Calculations on VReP₂ (space group No. 164) with r2SCAN yield a crystallographic density Dx of 9.189 g/cm³, a ⟨dNN⟩ of 2.385 Å, a cell parameter a of 3.167 Å, a c of 6.223 Å and an average Re-site bond length (6 nearest neighbors) of 2.433 Å.